r2SCAN+rVV10 gives charge-compensated In-doped tetragonal Hf<sub>0.5</sub>Zr<sub>0.5</sub>O<sub>2</sub> (P42/nmc) with In on 18.8% of cation sites and vacancies on 4.69% of O sites (relaxed lattice parameters and positions (zero stress), one Hf<sub>13</sub>Zr<sub>13</sub>In<sub>6</sub>O<sub>61</sub> SQS, no configurational averaging) (remark: the tetragonal cell is distorted, and is tetragonal only on average; nearer to cubic than to tetragonal) a mean atomic charge of In from Bader analysis of 2.00 e, a mean atomic charge of Hf from Bader analysis of 2.73 e, a mean atomic charge of Zr from Bader analysis of 2.69 e and a mean atomic charge of O from Bader analysis of -1.35 e.

r2SCAN+rVV10 predicts that tetragonal (P42/nmc) ZrO2 with In on 6.25% of the cation sites and Nb on 6.25% of the cation sites (stress-free, one quasi-random Zr28In2Nb2O64 cell) has a mean atomic charge of In from Bader analysis of 2.03 e, a mean atomic charge of Zr from Bader analysis of 2.70 e, a mean atomic charge of Nb from Bader analysis of 2.85 e and a mean atomic charge of O from Bader analysis of -1.33 e.